Simulation summary

crystal; symmetry; theory; result
Li₄(BH₄)Cl₃; Cc, #9; r²SCAN, for one domain at 0 K; size of the longitudinal piezoelectric coefficient d along c 18.2 pC/N
Ba2CaI3Br3; P-62m; r²SCAN+rVV10, for one domain at 0 K; size of the longitudinal piezoelectric coefficient d along c 0.0 pC/N
NbO(PO₄); P4/n, #85; a symmetry test for piezoelectricity; "size of the longitudinal piezoelectric coefficient d along c 0.0 pC/N; largest coupling of a longitudinal thickness vibration 0.0 %; largest longitudinal piezoelectric strain coefficient 0.0 pC/N; largest longitudinal piezoelectric stress coefficient 0.00 C/m²; largest transverse coefficient e31,f of a clamped film 0.00 C/m²; largest longitudinal piezoelectric voltage coefficient 0 mV m/N"
CsNbMoO₆; P4₁, #76; r²SCAN, for one domain at 0 K; size of the longitudinal piezoelectric coefficient d along c 30.1 pC/N
NaDyTi₂O₆; Pmc2₁, #26; r²SCAN, for one domain at 0 K; size of the longitudinal piezoelectric coefficient d along c 15.1 pC/N
Ac₂Ge₃O₉; I23, #197; r²SCAN, for one domain at 0 K; size of the longitudinal piezoelectric coefficient d along c 0.0 pC/N
SmInO₃; P6₃cm, #185; r²SCAN, for one domain at 0 K; size of the longitudinal piezoelectric coefficient d along c 0.6 pC/N
ZrTiO4; Pnc2; r²SCAN, for one domain at 0 K; size of the longitudinal piezoelectric coefficient d along c 16.0 pC/N
CsNb₃O₆(SeO₃)(TeO₃); P6₃, #173; r²SCAN, for one domain at 0 K; size of the longitudinal piezoelectric coefficient d along c 6.4 pC/N
BeTiO₃; R3c, #161; r²SCAN, for one domain at 0 K; size of the longitudinal piezoelectric coefficient d along c 28.9 pC/N
Ca2MgPN; Ima2; r²SCAN, for one domain at 0 K; size of the longitudinal piezoelectric coefficient d along c 6.8 pC/N
KNaTiO₃; I4mm, #107; r²SCAN, for one domain at 0 K; size of the longitudinal piezoelectric coefficient d along c 4.0 pC/N
CuScSe₂; P3m1, #156; r²SCAN, for one domain at 0 K; size of the longitudinal piezoelectric coefficient d along c 0.6 pC/N
Li₂MgTiO₄; I4̄, #82; r²SCAN, for one domain at 0 K; size of the longitudinal piezoelectric coefficient d along c 0.0 pC/N
NaSCN; Pnma, #62; a symmetry test for piezoelectricity; "size of the longitudinal piezoelectric coefficient d along c 0.0 pC/N; largest coupling of a longitudinal thickness vibration 0.0 %; largest longitudinal piezoelectric strain coefficient 0.0 pC/N; largest longitudinal piezoelectric stress coefficient 0.00 C/m²; largest transverse coefficient e31,f of a clamped film 0.00 C/m²; largest longitudinal piezoelectric voltage coefficient 0 mV m/N"
CaZnGeO₄; I4̄, #82; r²SCAN, for one domain at 0 K; size of the longitudinal piezoelectric coefficient d along c 0.0 pC/N
Na2CdSiS4; I-4; r²SCAN, for one domain at 0 K; size of the longitudinal piezoelectric coefficient d along c 0.0 pC/N
K2SiO3; Cmcm; a symmetry test for piezoelectricity; "size of the longitudinal piezoelectric coefficient d along c 0.0 pC/N; largest coupling of a longitudinal thickness vibration 0.0 %; largest longitudinal piezoelectric strain coefficient 0.0 pC/N; largest longitudinal piezoelectric stress coefficient 0.00 C/m²; largest transverse coefficient e31,f of a clamped film 0.00 C/m²; largest longitudinal piezoelectric voltage coefficient 0 mV m/N"
Na2S; P63mc; PBEsol, for one domain at 0 K; size of the longitudinal piezoelectric coefficient d along c 133.3 pC/N
BiAlO3; R3m; r²SCAN, for one domain at 0 K; size of the longitudinal piezoelectric coefficient d along c 8.0 pC/N
La₃BS₆; Cmc2₁, #36; r²SCAN, for one domain at 0 K; size of the longitudinal piezoelectric coefficient d along c 0.7 pC/N
(H₃O)MgF₃; R3, #146; PBEsol, for one domain at 0 K; size of the longitudinal piezoelectric coefficient d along c 2.5 pC/N
BiMoSbO₆; Pca2₁, #29; r²SCAN, for one domain at 0 K; size of the longitudinal piezoelectric coefficient d along c 59.9 pC/N
RbIO3; R3m; r²SCAN, for one domain at 0 K; size of the longitudinal piezoelectric coefficient d along c 24.0 pC/N
TmAl3(BO3)4; R32; r²SCAN, for one domain at 0 K; size of the longitudinal piezoelectric coefficient d along c 0.0 pC/N
NaHoTi₂O₆; Pmn2₁, #31; r²SCAN, for one domain at 0 K; size of the longitudinal piezoelectric coefficient d along c 7.2 pC/N
Li2PO2N; Cmc21; r²SCAN+rVV10, for one domain at 0 K; size of the longitudinal piezoelectric coefficient d along c 5.2 pC/N
zinc-blende CuCl; F-43m; r²SCAN+rVV10, for one domain at 0 K; size of the longitudinal piezoelectric coefficient d along c 0.0 pC/N
CaMg2TeO6; R3; r²SCAN, for one domain at 0 K; size of the longitudinal piezoelectric coefficient d along c 8.0 pC/N
BiScO₃; R3m, #160; r²SCAN, for one domain at 0 K; size of the longitudinal piezoelectric coefficient d along c 6.3 pC/N
Rb₃TbF₆; R3, #146; r²SCAN, for one domain at 0 K; size of the longitudinal piezoelectric coefficient d along c 44.1 pC/N
Ca3PN; R-3c; a symmetry test for piezoelectricity; "size of the longitudinal piezoelectric coefficient d along c 0.0 pC/N; largest coupling of a longitudinal thickness vibration 0.0 %; largest longitudinal piezoelectric strain coefficient 0.0 pC/N; largest longitudinal piezoelectric stress coefficient 0.00 C/m²; largest transverse coefficient e31,f of a clamped film 0.00 C/m²; largest longitudinal piezoelectric voltage coefficient 0 mV m/N"